First-principles data

monoclinic HfO<sub>2</sub>, Si<sub>Hf</sub>-Ta<sub>Hf</sub> associate by DFT-HSE06 (remark: some electrons of Si_Hf–Ta_Hf(-3) may be the host's own; some electrons of Si_Hf(-2) may be the host's own) -> binding energy (positive if they attract) (Si_Hf(-2) + Ta_Hf(-1) → Si_Hf–Ta_Hf(-3)) -0.18 eV
Bi<sub>3</sub>O<sub>2</sub>Se<sub>3</sub> (space group I4/mmm), (100) surface plane, terminated by Bi<sub>3</sub>O<sub>2</sub>Se<sub>3</sub> over Bi<sub>3</sub>O<sub>2</sub>Se<sub>3</sub> by r2SCAN+rVV10 -> surface energy 0.63 J/m²
pyrite-type RuS<sub>2</sub> (space group Pa-3), (111) surface plane, terminated by 3 S over S, from the bulk band edges by DFT-HSE06 -> electron affinity 5.44 eV
diamond cubic Si, C<sub>i</sub>-N<sub>i</sub> associate by DFT-r2SCAN -> transition level above valence band (0/-1) 0.61 eV
FeIr<sub>3</sub> (space group I4/mmm), (101) surface plane, terminated by Fe over Ir and, on the other side, terminated by Ir over Ir and Ir by DFT-r2SCAN -> mean surface energy 2.92 J/m², mean tensile surface stress averaged over directions 2.3 N/m
Rb<sub>4</sub>Mg<sub>3</sub>H<sub>10</sub> (space group Cmce), Mg<sub>i</sub> center by r2SCAN with HSE06 band edges (remark: further charges may be stable) -> unpaired electrons (charge +2) 0.00, unpaired electrons (charge +1) 1, unpaired electrons (charge 0) 0.00
Ba2ZrS4 (space group I4/mmm), neutral Ba vacancy, Ba-rich by r2SCAN+rVV10 -> formation energy 6.92 eV
HfOS (space group P2<sub>1</sub>3), S<sub>O</sub> center by r2SCAN with HSE06 band edges (remark: further charges may be stable) -> emission width at 300 K (electron capture at charge +1) 0.37 eV
BaZnGa<sub>2</sub>Si (space group Imm2), (101) surface plane, terminated by a half layer of Ba over Zn by DFT-r2SCAN -> work function 2.29 eV
Ta3Ga2 (space group P4/mbm), neutral Ga vacancy, Ga-rich by DFT-r2SCAN -> unrelaxed formation energy 3.48 eV, change of net moment 0.0 μB
TaRuAs (space group F-43m), V<sub>Ru</sub> center by r2SCAN with HSE06 band edges -> zero phonon line (hole capture at charge +1) 1.04 eV, relaxation energy (hole capture at charge +1) 0.10 eV, emission peak if radiative (hole capture at charge +1) 0.94 eV, emission width at 300 K (hole capture at charge +1) 0.17 eV
Cu<sub>2</sub>MgSiTeSe<sub>3</sub> (space group Cm), (001) surface plane, terminated by a half layer of Cu over 2 Se, from the bulk band edges by DFT-HSE06 -> electron affinity 3.50 eV